First-principles data

* WSiO4 [I41md]: SOGGA (remark: doubtful: the cell and its end members may not have kept one structure) mixing energy relative to SiO<sub>2</sub> and WO<sub>2</sub> in the P42/mnm structure 199.2 meV/atom
* ThSi2 [P6/mmm], neutral Th vacancy, 24-atom cell, Si-rich: PBEsol defect formation energy 2.2 eV
* Ti<sub>2</sub>NiAl<sub>3</sub> [#194], (10-10)-oriented surface, 4.4 Å thick layer: r2SCAN DOS near E<sub>F</sub> (about ±0.2 eV) 0.740 states/eV per atom, spin polarisation near the Fermi level -9.68 %, maximum spin magnetic moment on a single atom 0.974 μB
* Gd<sub>3</sub>Cu<sub>3</sub>Sb<sub>4</sub> [#220], point defect Sn<sub>Sb</sub>, 1 of 16 replaced: PBEsol lattice parameter along the a axis 9.499 Å, ⟨d⟩ from the doped site to its 3 NNs 2.632 Å, atomic volume change ΔΩ/Ω<sub>0</sub> 0.146 %
* ordered Zr<sub>2</sub>ZnIn<sub>0.25</sub>Ga<sub>0.75</sub> [#71]: PBEsol calculated density 7.441 g cm⁻³, mean distance to the closest neighbouring atom 2.898 Å, lattice parameter along the a axis 6.059 Å, unit-cell parameter b 7.920 Å, cell parameter along the c axis 12.23 Å, average nearest-neighbor distance around In (CN = 12) 2.995 Å
* Ta<sub>2</sub>Cr<sub>2</sub>O<sub>11</sub> [#166], point defect H<sub>O</sub> (site 3 of 3), 1 of 22 replaced: HSE06 (remark: doubtful) calculated widest band gap in the vicinity of the Fermi level 1.997 eV
* Hg2SeTe [P-4m2], Cl substituting for Te, 25% Cl: HSE06 calculated gap between the highest occupied and lowest unoccupied levels 0.000 eV
* Ti<sub>2</sub>Mo<sub>2</sub>Ru [#139], (1 1 0)-oriented surface, 6.5 Å thick layer: r²SCAN+D3(BJ)-ATM surface formation energy 3.0 J/m2
* Ba2InTaO6 [Fm-3m], Sc substituting for Ba, 1 in 8: PBEsol (remark: doubtful: the result may have an error that comes from the set-up or the analysis) ⟨d⟩ from the doped site to its 12 NNs 2.751 Å
* hexagonal CsVCl<sub>3</sub> [#194], (11-20)-oriented surface, 14.4 Å thick layer: PBEsol (remark: not the ground state) surface formation energy 0.2 J/m2
* IrRh<sub>2</sub>Al<sub>3</sub> [#123], (1 0 1)-oriented surface, 11.3 Å thick layer: OFR2 (remark: doubtful: it includes the strain energy of another functional's geometry) surface formation energy 2.5 J/m2
* Sc<sub>2</sub>AuGa<sub>3</sub> [#156]: r²SCAN+SOC DOS near E<sub>F</sub> (about ±0.2 eV) 0.225 states/eV per atom
* fluorite-type NiSi<sub>2</sub>: WC DOS near E<sub>F</sub> (about ±0.4 eV) 0.289 states/eV per atom
* KI<sub>2</sub> [#12]: MACE-MPA-0 (machine-learned potential) ΔH<sub>f</sub> -1.2 eV/atom
* CrIr<sub>5</sub> [#65], (0 1 0)-oriented surface, 17.0 Å thick layer: PBEsol mean distance to the closest neighbouring atom 2.607 Å, z<sub>max</sub> − z<sub>min</sub> of the slab's atomic positions 14.89 Å, minimum interatomic distance 2.541 Å
* CoNi<sub>3</sub> [#166]: MACE-MPA-0 (machine-learned potential) aggregate compressional wave velocity V<sub>P</sub> 6.408 km s⁻¹, transverse elastic wave velocity in the polycrystal 3.484 km s⁻¹, Θ<sub>D</sub> (elastic) 521.0 K
* Sn<sub>2</sub>AsTe [#164], point defect Se<sub>Te</sub> (site 2 of 2), 1 of 9 replaced: N12 (remark: doubtful: it includes the strain energy of another functional's geometry) substitution energy E<sub>sub</sub> -0.2 eV
* TaMo<sub>2</sub>C<sub>2</sub> [#12]: r2SCAN mean atomic volume 12 Å^3/atom
* Rb2CdF4 [I4/mmm], (001) surface, 6.9 Å film: r2SCAN ionization energy 5.9 eV
* Nb<sub>8</sub>Ir [#139], (1 0 0)-oriented surface, 19.4 Å thick layer: r²SCAN+SOC DOS near E<sub>F</sub> (about ±0.2 eV) 0.909 states/eV per atom
* Pt2Ag [P-3m1], (10-11) surface, 13.6 Å film: optB88-vdW DOS near E<sub>F</sub> (about ±0.2 eV) 1.042 states/eV per atom
* InGaSSe [C2/m], P substituting for S, 1 in 6: PET-OMat-S+D3(BJ) (machine-learned potential) substitution energy E<sub>sub</sub> 1.6 eV
* Cs<sub>4</sub>BeP<sub>2</sub> [#166], (11-20)-oriented surface, 12.0 Å thick layer: r2SCAN surface formation energy 0.3 J/m2
* Ti4C3S [P63/mmc]: PBEsol+DMFT largest lasting magnetic moment of any d shell in the paramagnetic regime 0.048 μB, maximum short-time (τ = 0) d-shell moment 1.533 μB
* Rb<sub>2</sub>SrZn<sub>2</sub>Se<sub>3</sub>S [#8]: revTPSS (remark: doubtful: it includes the strain energy of another functional's geometry) ΔH<sub>f</sub> -1.2 eV/atom
* RuCo<sub>2</sub>Ni<sub>3</sub>Al<sub>6</sub> [#10], point defect In<sub>Al</sub> (site 2 of 3), In doping level: 16.7%: MGGAC DOS near E<sub>F</sub> (about ±0.4 eV) 0.359 states/eV per atom, spin polarisation near the Fermi level 11.79 %, cell spin magnetic moment 1.404 μB, maximum spin magnetic moment on a single atom 0.976 μB
* ordered In<sub>0.375</sub>Ga<sub>0.625</sub>P<sub>0.875</sub>As<sub>0.125</sub> [#25]: HSE06 calculated widest band gap in the vicinity of the Fermi level 1.707 eV, calculated gap between the highest occupied and lowest unoccupied levels 1.707 eV
* Pt<sub>4</sub>CuSe<sub>8</sub> [#166], point defect P<sub>Se</sub> (3-fold site), 1 of 16 replaced: HSE03 DOS near E<sub>F</sub> (about ±0.4 eV) 0.189 states/eV per atom
* Mo<sub>3</sub>Re<sub>2</sub>S<sub>10</sub> [#8]: r²SCAN-L (remark: doubtful: the average over energy may be far from the value at the Fermi level itself, and can even change the other way) DOS near E<sub>F</sub> (about ±0.4 eV) 0.377 states/eV per atom
* Y8Al [I4/mmm], (110) surface, 14.8 Å film: SCAN+rVV10 DOS near E<sub>F</sub> (about ±0.2 eV) 1.648 states/eV per atom
* ordered In<sub>0.8</sub>Ga<sub>0.2</sub>As<sub>0.8</sub>Sb<sub>0.2</sub> [#44]: SevenNet-l3i5 (machine-learned potential) ΔH<sub>f</sub> -0.2 eV/atom
* Y<sub>6</sub>SiTe<sub>3</sub>S<sub>2</sub> [#12]: r2SCAN lattice parameter along the a axis 7.137 Å, unit-cell parameter b 12.36 Å, cell parameter along the c axis 7.425 Å, calculated density 5.398 g cm⁻³, mean distance to the closest neighbouring atom 2.873 Å, cell angle beta (conventional cell) 108.6 degrees